DFT-PBE run on pyrochlore KTaO3 finished: ρ_calc = 5.86 g/cm^3, formation energy ΔE_cp relative to the most competing phases = 23 meV atom⁻¹, atomization energy per atom = 6.31 eV/atom [measured: KTaO3 (perovskite type, Pm-3m): density 7.013 g/cm³ (X-ray cell volume)]
r2SCAN+rVV10 run on KNiAsO4 (R-3) finished: ΔE_f = -1.6 eV/atom
DFT-HSE06 run on Na2CuAs (P63/mmc, #194) finished: calculated minimum direct energy gap = 0.22 eV
r2SCAN+U run on CdZn2V6O12 (I-4, #82) finished: ΔE_f = -2.3 eV/atom